Computed values

gaseous Ni(EtCp), name: (ethylcyclopentadienyl)nickel | G0W0@ωB97X-D3(BJ)//ωB97X-D3(BJ) (remark: not checked against measurements) | negative of the energy of occupied level 25 relative to vacuum, counted from the highest, degenerate levels grouped: 14.4 eV | negative of the energy of occupied level 26 relative to vacuum, counted from the highest, degenerate levels grouped: 15.3 eV | negative of the energy of occupied level 27 relative to vacuum, counted from the highest, degenerate levels grouped: 16.4 eV | negative of the energy of occupied level 28 relative to vacuum, counted from the highest, degenerate levels grouped: 17.2 eV | negative of the energy of occupied level 29 relative to vacuum, counted from the highest, degenerate levels grouped: 17.6 eV | negative of the energy of occupied level 30 relative to vacuum, counted from the highest, degenerate levels grouped: 20.1 eV
gaseous Fe(CO)2(NO)2, name: dicarbonyldinitrosyliron | G0W0@ωB97X-D3(BJ)//ωB97X-D3(BJ) (remark: not checked against measurements; spin-contaminated) | negative of the energy of occupied level 25 relative to vacuum, counted from the highest, degenerate levels grouped: 35.7 eV | negative of the energy of occupied level 26 relative to vacuum, counted from the highest, degenerate levels grouped: 36.3 eV
gaseous Hf(OMe)4(thf), name: tetramethoxo(tetrahydrofuran)hafnium | G0W0@ωB97X-D3(BJ)//ωB97X-D3(BJ) (remark: not checked against measurements) | negative of the energy of occupied level 25 relative to vacuum, counted from the highest, degenerate levels grouped: 32.5 eV
gaseous Ga(NEt2)2, name: bis(diethylamido)gallium | G0W0@ωB97X-D3(BJ)//ωB97X-D3(BJ) (remark: not checked against measurements) | negative of the energy of occupied level 25 relative to vacuum, counted from the highest, degenerate levels grouped: 24.2 eV | negative of the energy of occupied level 26 relative to vacuum, counted from the highest, degenerate levels grouped: 24.2 eV | negative of the energy of occupied level 27 relative to vacuum, counted from the highest, degenerate levels grouped: 24.3 eV | negative of the energy of occupied level 28 relative to vacuum, counted from the highest, degenerate levels grouped: 24.3 eV | negative of the energy of occupied level 29 relative to vacuum, counted from the highest, degenerate levels grouped: 25.1 eV | negative of the energy of occupied level 30 relative to vacuum, counted from the highest, degenerate levels grouped: 25.2 eV
gaseous Zn(acac), name: (acetylacetonato)zinc | G0W0@ωB97X-D3(BJ)//ωB97X-D3(BJ) (remark: not checked against measurements) | negative of the energy of occupied level 25 relative to vacuum, counted from the highest, degenerate levels grouped: 31.5 eV
gaseous Ir(C5Me5)(CO)2, name: dicarbonyl(pentamethylcyclopentadienyl)iridium | G0W0@ωB97X-D3(BJ)//ωB97X-D3(BJ) (remark: not checked against measurements) | negative of the energy of occupied level 25 relative to vacuum, counted from the highest, degenerate levels grouped: 20.5 eV | negative of the energy of occupied level 26 relative to vacuum, counted from the highest, degenerate levels grouped: 23.1 eV | negative of the energy of occupied level 27 relative to vacuum, counted from the highest, degenerate levels grouped: 23.3 eV | negative of the energy of occupied level 28 relative to vacuum, counted from the highest, degenerate levels grouped: 24.7 eV | negative of the energy of occupied level 29 relative to vacuum, counted from the highest, degenerate levels grouped: 27.5 eV | negative of the energy of occupied level 30 relative to vacuum, counted from the highest, degenerate levels grouped: 33.6 eV